cristobalite-like GeSe2 (I-42d), substitutional P impurity at the Ge site
functional: r²SCAN+rVV10
d_min(P–Se), q = -1: 2.32 Å
off-center distance of the P dopant, charge state -1: 0.46 Å